Simulation summary

Calculations on the reaction Ru(dmbd)(CO)3 → Ru(dmbd)(CO)2* + CO (Ru(dmbd)(CO)3 = tricarbonyl(2,3-dimethylbutadiene)ruthenium) on 4H-SiC(0001), with one OH on each top Si atom (0.98 nm² cell) with HSE06-D3(BJ)//r²SCAN+rVV10 (remark: r2SCAN+rVV10 missed its lab check on barriers; from a constrained structure, not a true saddle; on the hexagonally stacked one of this polytype's two terraces) yield an activation barrier (from the adsorbed state) of 2.07 eV and a transition-state energy (relative to the separated reactants) of 1.45 eV.
With HSE06-D3(BJ)//r²SCAN+rVV10 with a ωB97M-V cluster correction, we obtain for the reaction Si-H* + MoOCl4 → Si-Cl* + MoHOCl3 on H/Si(110) (1 H on each first-layer Si) (simulation cell cross-section 1.25 nm²) (remark: not checked against measurements; the gaseous product is hardly bound there) a reaction energy (from the separated reactants to the adsorbed products) of -0.48 eV.
With transition-state theory on HSE06-D3(BJ)//r²SCAN+rVV10, we obtain for HfCl4 adsorbed on a full inhibitor layer of (dimethylamino)trimethylsilane (bound by SiMe3(NMe2) → SiC3H9* + C2H6N*; 0.7 per nm²) on dehydrated amorphous SiO₂ with 1.4 free OH groups per nm² and strained, exposed Si atoms (1.45 nm² supercell, gas pressure 10 Pa) (remark: not checked against measurements; one patch of a glass that a learned potential made; the slab has a lower form; with estimated vibrations) a log10 of the equilibrium fractional coverage by the intact molecule, ignoring reactions (250 °C) of -4.3.
Calculations on the reaction C4H10O3P* + H2O → BuPO3H2 + OH* at a full inhibitor layer of butylphosphonic acid (bound by BuPO3H2 → PC4H10O3* + ½ H2; 5.6 per nm²) on clean TiN(100) (simulation cell cross-section 1.78 nm²) with optB88-vdW//r²SCAN+rVV10 (remark: r2SCAN+rVV10 missed its lab check on layers' densities and losses) yield a reaction energy (from the separated reactants to the adsorbed products) of 1.18 eV, a reaction energy (from the separated reactants to the separated products) of 2.20 eV and a desorption energy of the gaseous product of 1.03 eV.
Calculations on the reaction [C6H5N]H* + ZnEt2 → [C6H5N]ZnEt* + C2H6 (ZnEt2 = diethylzinc) at a full inhibitor layer of aniline (bound by aniline + OH* → C6H6N* + H2O; 4.2 per nm²) on amorphous HfO₂ with 6.7 OH/nm² (1.19 nm² supercell, gas pressure 10 Pa) with transition-state theory on HSE06-D3(BJ)//r²SCAN+rVV10 (remark: not checked against measurements; one patch of a glass that a learned potential made; with estimated vibrations) yield a log10 of the rate constant of the reaction from the adsorbed state in s⁻¹ (250 °C) of -5.8.
Calculations on the reaction Cu(hfac)2 → Cu(hfac)* + hfac* (Cu(hfac)2 = bis(hexafluoroacetylacetonato)copper) at a full inhibitor layer of aniline (bound by aniline → C6H6N* + ½ H2; 5.4 per nm²), less one molecule per cell, on clean Cu(111) surface (simulation cell cross-section 1.48 nm²) with optB88-vdW//r²SCAN+rVV10 (remark: not checked against measurements; a lower path may exist; from a constrained structure, not a true saddle; other bonds change too) yield a transition-state energy (relative to the separated reactants) of 3.90 eV and a shift of the transition-state energy by the inhibitor (inhibited less uninhibited surface, each at its best site) of 5.65 eV.
Calculations on the reaction HfCl4 → HfCl3* + Cl* at a full inhibitor layer of (3-aminopropyl)triethoxysilane (bound by APTES → SiC7H18NO2* + C2H5O*; 1.3 per nm²) on clean W(110) surface (simulation cell cross-section 1.48 nm²) with r²SCAN+rVV10 (remark: not checked against measurements; from a constrained structure, not a true saddle; the inhibitors move aside, over an unknown barrier; the reference layer relaxed to a lower form; the top may be a constrained point on the way into the layer) yield a transition-state energy (relative to the separated reactants) of -0.14 eV and a shift of the transition-state energy by the inhibitor (inhibited less uninhibited surface, each at its best site) of 2.88 eV.
With rev-vdW-DF2//r²SCAN+rVV10, we obtain for bis(acetylacetonato)dicarbonylruthenium adsorbed on a full inhibitor layer of acetylacetone (enol) (bound by Hacac → C5H7O2* + ½ H2; 2.5 per nm²), less one molecule per cell, on clean Ru(0001) surface (simulation cell cross-section 1.57 nm²) (remark: not checked against measurements) a molecular adsorption energy (negative if bound) of -1.30 eV.
Calculations on the reaction O-H* + MoCl5 → O-MoCl4* + HCl at a full inhibitor layer of FC6H4NH2 (bound by FC6H4NH2 + OH* → C6H5NF* + H2O; 3.6 per nm²) on amorphous Al₂O₃ with 7.2 OH/nm² (1.11 nm² supercell, gas pressure 10 Pa) with transition-state theory on r²SCAN+rVV10 (remark: not checked against measurements; from a constrained structure, not a true saddle; one patch of a glass that a learned potential made; the adsorbed precursor is ionized, so this holds only at about one per cell; the slab has a lower form; with estimated vibrations) yield a log10 of the prefactor of the reaction from the adsorbed state in s⁻¹ (400 °C) of 10.3 and a log10 of the rate constant of the reaction from the adsorbed state in s⁻¹ (400 °C) of -4.4.
With transition-state theory on rev-vdW-DF2//r²SCAN+rVV10, we obtain for the reaction Ru(chd)(CO)3 → Ru(chd)(CO)2* + CO* (Ru(chd)(CO)3 = tricarbonyl(1,3-cyclohexadiene)ruthenium) on bare Pt(111) (1.07 nm² cell, gas at 10 Pa) (remark: this method missed its lab check on sticking probabilities; a higher saddle may lie on the way; an unconfirmed saddle; from a constrained structure, not a true saddle; its electronic state is in doubt) a log10 of the reverse rate constant in s⁻¹ (250 °C) of 1.2.
Calculations on the reaction [C4H9S]* + Hf(NMe2)4 → NMe2* + [C4H9S]Hf(NMe2)3 (Hf(NMe2)4 = tetrakis(dimethylamido)hafnium) at a full inhibitor layer of butanethiol (bound by BuSH → C4H9S* + H*; 4.4 per nm²) on bare NiSi(010) surface, indexed in Pnma with b as the shortest axis (1.13 nm² supercell, gas pressure 10 Pa) with transition-state theory on optB88-vdW//r²SCAN+rVV10 (remark: not checked against measurements; crowded by its periodic images; from a constrained structure, not a true saddle; the slab has a lower form; with estimated vibrations) yield a log10 of the rate constant of the reaction from the adsorbed state in s⁻¹ (250 °C) of -34.0.
Calculations on aniline adsorbed on pristine cubic TaN(100), distorted (simulation cell cross-section 1.54 nm²) with transition-state theory on optB88-vdW//r²SCAN+rVV10 (remark: not checked against measurements; a structure isn't fully relaxed; its electronic state is in doubt; the ideal slab's distortion is peculiar to this cell) yield a Arrhenius activation energy of molecular desorption (250 °C) of 2.12 eV, a log10 of the rate constant of molecular desorption in s⁻¹ (150 °C) of -6.2, a log10 of the rate constant of molecular desorption in s⁻¹ (250 °C) of -1.4, a log10 of the rate constant of molecular desorption in s⁻¹ (350 °C) of 1.9 and a log10 of the rate constant of molecular desorption in s⁻¹ (450 °C) of 4.2.